r²SCAN gives a Ga atom (bonded to 4 O; 2.51 Å from the defect) at interstitial H (charge +1; as a hydroxyl; nearest metals Zn at 2.4 Å, Ga at 2.5 Å, Ga at 2.8 Å, Ga at 2.8 Å and Ga at 2.9 Å) in amorphous Ga-Zn-O with Ga:Zn = 2:1 (remark: such values missed their lab check; a learned potential made the glass; includes a lasting rearrangement of the glass) a ⁷¹Ga quadrupole coupling constant (C_Q) of -13.9 MHz and an electric field gradient asymmetry parameter of 0.77.

r²SCAN+rVV10//rev-vdW-DF2 predicts that the dissociation of adsorbed HCOOH into adsorbed CHOH and O on Rh(111) with 1.3 preadsorbed Cp ligands per nm² (A = 1.57 nm²) (remark: the same calculation in rev-vdW-DF2 missed its lab check on clean surfaces' barriers; the slab's lower magnetic state isn't used; the clean surface's cell may differ in width) has a ΔE$_{a}$,app (covered − clean), with gas-phase reference states of -0.03 eV.

ωB97X-D3(BJ) predicts that the reactant complex of the gas-phase silylation Ni(tmeda)Cl2 + SiHCl3 → Ni(SiCl3)(tmeda)Cl + HCl (triplet; tmeda: tetramethylethylenediamine) has a r(H–Cl) for the bond made in the reaction of 2.94 Å and a bond order (Mayer) of the H–Cl bond formed on going from reactants to products of 0.00.

DD-PBE0 on HSE06 geometries predicts that substitutional Mg on the Ga site paired with the F interstitial in GaN (charge -1, spin 1/2, about Cs symmetry, nucleus: Ga with 4 N at 1.94 to 1.95 Å, 4.15 Å from the atom with the most spin, mean of 2 alike) has a C$_{Q}$(⁶⁹Ga) of -1.35 MHz and a ∫(ρ↑ − ρ↓) dV over the atom's Voronoi cell of 0.003 electrons.

r²SCAN gives substitutional N on the O site paired with the H interstitial in cubic Y$_{2}$O$_{3}$ (space group #206) (charge 0, C1 symmetry, local vibrational mode: the 3rd highest of 3, a bend or wag of H across its bond to N) a harmonic wavenumber of 714 cm⁻¹ and a ν̃_harm (¹⁴N → ¹⁵N at the defect's N) of 713 cm⁻¹.

HSE predicts that vanadium (V, which isn't a vacancy) on Si's site next to interstitial H in 4H-SiC (space group P63mc) (4H polytype, charge +1, spin 1/2, on the quasi-cubic site of Si, about C1 symmetry, nucleus: V with 1 H at 1.85 Å, 4 C at 1.89 to 2.19 Å and 3 Si at 2.55 to 2.62 Å, part of the defect and with the most spin) has a ∫(ρ↑ − ρ↓) dV over the atom's Voronoi cell of 0.948 electrons, a s-projected spin magnetization within the atom's PAW sphere of 0.007 electrons, an integrated p spin density inside the atomic PAW sphere of 0.001 electrons and a N$_{d}$↑ − N$_{d}$↓ in the atom's PAW sphere of 0.939 electrons.

r²SCAN predicts that orthorhombic ZrO$_{2}$ (space group #29) (polar orthorhombic structure with a > c > b, (110) plane sheared in the [001] direction, all other stresses relaxed to zero) (remark: this method missed its lab check; the functionals may not fail in the same way) has an ideal-strength-to-shear-modulus ratio of 0.066.

HSE06-D3(BJ)//r²SCAN+rVV10 with a CCSD(T) cluster correction gives the etch step (*O)3Si(CF3) + HCl(g) → (*O)3SiCl + CHF3(g) (HCl replacing CF3) on hydroxylated α-cristobalite SiO$_{2}$(101) (4.9 OH/nm², single silanols) (in-plane cell area of 1.63 nm²) (remark: not checked against measurements) an E$_{ads}$ = E(surface + reactant) − E(surface) − E(reactant) of -0.40 eV.